| Crystal | Symmetry | Functional | Remark | Result |
|---|---|---|---|---|
| Ce2Cl5F2 | Cmmm | r2SCAN+U | - | principal EFG component Vzz at the F site 4.32 ×10²¹ V/m²; asymmetry parameter of the electric field gradient at F 0.03 |
| C2H18MnN2O12S2 | P-1, no. 2 | r2SCAN+U+rVV10 | - | magnitude of e²qQ/h at the Mn site 9.82 MHz; max. NQR freq. (Mn) 2.63 MHz; principal EFG component Vzz at the C site 3.47 ×10²¹ V/m²; asymmetry parameter of the electric field gradient at C 0.37; principal EFG component Vzz at the S site 1.05 ×10²¹ V/m²; asymmetry parameter of the electric field gradient at S 0.44 |
| austenitic Ni2FeGa | - | r2SCAN meta-GGA | - | n(Ni 3d) per atom summed over filled states 8.9; mean energy of the filled nickel 3d states measured from the Fermi level -2.27 eV; n(Fe 3d) per atom summed over filled states 6.6; mean energy of the filled iron 3d states measured from the Fermi level -3.55 eV; n(Ga 4s) per atom summed over filled states 1.3; mean energy of the filled gallium 4s states measured from the Fermi level -7.88 eV |
| Ca-Zn-Ga compound Ca6ZnGa | I4/mmm, no. 139 | r2SCAN meta-GGA | - | incompressibility 25 GPa |
| C2H10Ga2Ge4N2O12 | P-1 | r2SCAN+rVV10 | - | avg. Bader vol. (N) 12.1 Å^3; avg. Bader vol. (H) 3.6 Å^3; avg. Bader vol. (Ga) 8.7 Å^3; avg. Bader vol. (Ge) 7.9 Å^3; avg. Bader vol. (C) 7.9 Å^3; avg. Bader vol. (O) 16.5 Å^3 |
| IrSbS4 | C2/m, no. 12 | r2SCAN+rVV10 | - | principal EFG component Vzz at the Sb site -11.8 ×10²¹ V/m²; asymmetry parameter of the electric field gradient at Sb 0.53; magnitude of e²qQ/h at the Sb site 155 MHz; max. NQR freq. (Sb) 44.2 MHz |
| Ru-Nb-Sn compound Ru2NbSn | I4/mmm, no. 139 | r2SCAN meta-GGA | metallic, and in good metals electrons carry most of the heat | B/G 2.48; longitudinal acoustic velocity 5.78 km/s; sound velocity vT (shear mode) 2.96 km/s; Debye velocity 3.32 km/s; Debye characteristic temperature 391 K; κL,min 1.0 W/(m·K) |
| Ta-Nb-Au compound TaNb2Au | P4mm, no. 99 | r2SCAN meta-GGA | - | imaginary part of the interband dielectric function at 0.5 eV 91; imaginary part of the interband dielectric function at 0.75 eV 52; imaginary part of the interband dielectric function at 1 eV 39; imaginary part of the interband dielectric function at 1.25 eV 42; imaginary part of the interband dielectric function at 1.5 eV 32; imaginary part of the interband dielectric function at 2 eV 21 |
| Sr-Ca-Rh compound SrCaRh4 | F-43m, no. 216 | r2SCAN meta-GGA | - | principal EFG component Vzz at the Sr site 0.00 ×10²¹ V/m²; principal EFG component Vzz at the Ca site 0.00 ×10²¹ V/m²; principal EFG component Vzz at the Rh site -0.80 ×10²¹ V/m²; asymmetry parameter of the electric field gradient at Rh 0.00 |
| Co-Ni-Sn compound CoNiSn6 | C2/m, no. 12 | r2SCAN meta-GGA | - | DOS at EF with SOC 0.34 per eV per atom |
| thallium beryllium chromium sulfide TlBeCrS3 | Cmcm, no. 63 | r2SCAN meta-GGA | - | magnitude of the spin contribution to the chromium magnetic moment in the presence of SOC 2.77 μB |
| CaPdAsO6 | P312, no. 149 | r2SCAN meta-GGA | - | colour parameter L* 48; CIE a* -3; CIE 1976 b* coordinate -10; C* 10 |